SnPb4Se2Te3(010) surface [Imm2], 6.3 Å thin film by r2SCAN -> ionisation energy 4.41 eV
HfSnSSe3, neutral Se vacancy (site 2 of 3) in a sheet, 24-atom cell by HSE06 -> ionisation energy 6.28 eV
LiCaBi [Pnma], (100) surface, 11.5 Å film by HSE06 -> ionisation energy 3.70 eV
MnRbCs2O4(100) surface [Imm2], 6.3 Å thin film by PBEsol -> ionisation energy 2.46 eV